Computed values

1. bare W(110) slab, reaction HfCp2Me2 → Hf(C5H5)2Me* + Me* (HfCp2Me2 = bis(cyclopentadienyl)dimethylhafnium) at a full inhibitor layer of (dimethylamino)trimethylsilane (bound by SiMe3(NMe2) → SiC5H14N* + ½ H2; 2.0 per nm²), A = 1.48 nm², P = 10 Pa: transition-state theory on rev-vdW-DF2//r²SCAN+rVV10 (remark: not checked against measurements; a product has no bond to the surface, and might desorb; the inhibitors move aside, over an unknown barrier; the product can fall back, so it assumes a further step that takes 1 s; with estimated vibrations) log10 of the net turnover frequency in s⁻¹ at 150 °C, neglecting competing reactions -18.4, log10 of the net turnover frequency in s⁻¹ at 250 °C, neglecting competing reactions -16.5, log10 of the net turnover frequency in s⁻¹ at 350 °C, neglecting competing reactions -16.5
2. underdense amorphous InGaZnO4 of density 5.53 g/cm³, Ga atom (bonded to 4 O; 2.84 Å from the defect) at interstitial H (charge +1; as a hydroxyl; nearest metals In at 2.6 Å, In at 2.6 Å, In at 2.7 Å, Ga at 2.8 Å and Ga at 2.8 Å): r2SCAN (remark: such values missed their lab check; a learned potential made the glass; includes a lasting rearrangement of the glass) NQCC C_Q for Ga-71 -9.9 MHz, quadrupolar asymmetry 0.43
3. a-SiO2 with a surface OH coverage of 4.1 per nm², bis(cyclopentadienyl)dimethylhafnium adsorbed on a full inhibitor layer of bis(dimethylamino)dimethylsilane (bound by SiMe2(NMe2)2 + H* → SiC4H12N* + C2H7N; 2.1 per nm²), less one molecule per cell,, 1.45 nm² surface unit cell: transition-state theory on rev-vdW-DF2//r²SCAN+rVV10 (remark: not checked against measurements; one patch of a glass that a learned potential made; the reference layer relaxed to a lower form; the slab has a lower form; with estimated vibrations) Arrhenius parameter E_a of molecular desorption at 250 °C 0.62 eV, log10 of the rate constant for non-dissociative desorption in s⁻¹ at 150 °C 10.4, log10 of the rate constant for non-dissociative desorption in s⁻¹ at 250 °C 11.9, log10 of the rate constant for non-dissociative desorption in s⁻¹ at 350 °C 12.8
4. antiparallel bilayer of MgCl2 on H-MoTe2 sliding from AbA BaC to AbA CbA stacking, stacking sequence read from the bottom up, capital letters denote anions, lattice-matched by strain: r²SCAN+rVV10 (remark: not checked against measurements) activation energy for sliding away from AbA BaC stacking 13.08 meV per unit cell, interlayer sliding barrier per unit area starting from the AbA BaC configuration 1.191 meV/Å², sliding barrier (out of AbA CbA stacking) 6.17 meV per unit cell, peak interlayer shear stress on sliding from AbA BaC stacking 262 MPa
5. cubic indium(III) oxide, Zr–N defect pair (Zr_In–N_O), net charge 0, at the In lattice position having 6 O atoms 2.13 to 2.23 Å away: r2SCAN mean Bader charge per atom for 2 O atoms lying 2.3 Å from the defect center -1.33 e, Bader effective charge of an individual O atom at a distance of 2.5 Å from the defect center -1.32 e, mean Bader charge per atom for 2 In atoms lying 2.6 Å from the defect center 1.88 e, Bader effective charge of an individual O atom at a distance of 2.7 Å from the defect center -1.32 e, Bader effective charge of an individual In atom at a distance of 2.9 Å from the defect center 1.87 e, Bader effective charge of an individual O atom at a distance of 3.0 Å from the defect center -1.32 e
6. uncovered monoclinic HfO2(-111), reaction SiMe3(NMe2) → SiMe3* + NMe2* (dissociative adsorption), surface cell area 1.31 nm²: HSE06-D3(BJ)//r²SCAN+rVV10 (remark: r2SCAN+rVV10 missed its lab check on barriers) E_a (relative to the adsorbed state) 0.38 eV, transition-state energy relative to the separated reactants -1.11 eV, reverse reaction barrier 0.53 eV, overall reaction barrier, maximum energy rise from any state to a subsequent state 0.38 eV
7. hydroxylated α-Al2O3(0001), with 15.3 bridging OH per nm², O atom (in a molecule with no bond to the surface; bonded to C; accepting 2 H bonds from O) of intact adsorbed acetic acid, coverage 0.73 per nm²: r²SCAN ΔSCF on r²SCAN+rVV10 geometries (remark: not checked against measurements) O 1s XPS chemical shift referenced to the O atom bonded to C in the free AcOH molecule -1.55 eV, ΔBE_initial(O 1s) vs. O bonded to C in AcOH(g) -0.38 eV, final-state contribution to the O 1s core-level shift relative to O bonded to C in gas-phase AcOH -1.17 eV
8. oxygen vacancy near the a-HfO2/a-InGaZnO4 interface, site with 2 Ga and 1 In neighbors in amorphous InGaZnO4, 6.3 Å away from interface 1: HSE06 (remark: one site in one model; the glass itself may hold the carrier; a nearby site is lower; a lower state of another sort isn't counted; includes a wider rearrangement of the stack; not converged with the cell's size; a lower structure may be missing; this method missed its lab check; includes rebonding) mass-weighted distortion ΔQ (+2/0) 30.0 amu^½ Å
9. pristine monolayer hexagonal BN (h-BN), free-standing, with a single ruthenium atom on it, as adsorbed: r²SCAN+rVV10 net Bader charge of Ru 0.23 e, m_Hirshfeld(Ru) 1.85 μ_B, N↑ − N↓ 2 μ_B, minimum Ru–B separation 2.29 Å, minimum Ru–N separation 2.36 Å
10. H/Si(100)-(2×1) at one H per dimer atom, reaction Si-H* + MoCp2H2 → Si-MoH2(C5H5)* + CpH (MoCp2H2 = bis(cyclopentadienyl)dihydridomolybdenum), 1.18 nm² surface unit cell: optB88-vdW//r²SCAN+rVV10 (remark: not checked against measurements) reaction energy before product desorption, relative to the separated reactants 0.48 eV, overall energy change of reaction from isolated reactants to isolated products 1.77 eV, annealed-surface reaction energy, separated reactants to separated products 0.74 eV, desorption energy of the gaseous by-product 1.29 eV
11. zinc-blende GeSi (No. 216), Cr replacing Si: r2SCAN Bader charge of the Cr atom in charge state 0 0.76 e, Bader charge of the Cr atom in charge state -1 0.74 e
12. atomic H adsorbed on Mo(110), with half a layer of O in threefold hollows (2×1), 0.89 adsorbates per nm²: vdW-DF2 (remark: not checked against measurements) E_ads (negative for stable adsorption) -2.60 eV, adsorption energy relative to ½ H2 -0.15 eV
13. the gas-phase reaction Ga(OtBu)3 + HF → GaF(OtBu)2 + tBuOH: r²SCAN-D4//ωB97M-V (remark: not checked against measurements; the saddle lies below the separated products; the reactants first form a complex; the barrier from the reactants' complex may be much higher) Δ‡H (one step, 298 K, from separated reactants) -59.3 kJ/mol
14. gas-phase reaction Ag(MeCp) → Ag + MeCp: a collision-limit estimate on CCSD(T)//PBE0-D3(BJ) (remark: not checked against measurements) upper-limit estimate of log10(k_∞ / s⁻¹) at T = 200 °C 0.0, upper-limit estimate of log10(k_∞ / s⁻¹) at T = 300 °C 2.9, upper-limit estimate of log10(k_∞ / s⁻¹) at T = 400 °C 4.9
15. wurtzite AlN with Gd on 16.7% of the cation sites, stress-free, one quasi-random Al40Gd8N48 cell: r2SCAN (remark: not checked against measurements) a 3.232 Å, cell length c 5.115 Å
16. HF + SiF(NHSiH3)3 → SiF2(NHSiH3)2 + SiH3(NH2) (in water), 1 M undissociated species in pure water, implicit solvent only: r²SCAN-D4/SMD//B3LYP-D4 (remark: checked against only a few measurements; the continuum hydrates HF too weakly) change in Gibbs energy on reaction at 25 °C -72.6 kJ/mol